{"compound": "Ag₂SbBS₄", "space_group": "Pmn2₁", "system": "121Sb Mössbauer parameters", "method": "r2SCAN", "isomer shift at Sb nuclei (InSb standard) [mm/s]": -5.76, "quadrupolar coupling constant at the Sb nucleus [mm/s]": 8.32, "electric field gradient V_zz at Sb [×10²¹ V/m²]": -19.0, "EFG asymmetry (Sb)": 0.03}